DFT results

Q: What does PBEsol give for orthorhombic palladium indium antimonide (PdInSb) (space group Fmmm, #69) (using the AgInSb cell parameters)?
A: The DOS within ~0.2 eV of E$_F$ is 0.440 states/eV per atom, the direction-averaged ω$_p$ is 5.624 eV and the direction-averaged resistivity scaling figure of merit (ρ$_{0λ}$) is 12.86 10⁻¹⁶ Ω m².